{"formula": "amorphous InGaZnO4 of low density (5.53 g/cm³)", "case": "O atom (bonded to 2 Ga and 1 Zn; 2.95 Å from the defect) at an O vacancy holding two H (charge 0; as two H on metals; the missing O was bonded to 1 In and 2 Ga; nearest metals Ga at 1.6 Å, In at 2.2 Å, Ga at 2.5 Å, Zn at 2.9 Å and Ga at 3.6 Å)", "xc": "HSE06 on r2SCAN geometries", "remark": "such values missed their lab check; a learned potential made the glass", "¹⁷O quadrupole coupling constant (C_Q) [MHz]": 5.55}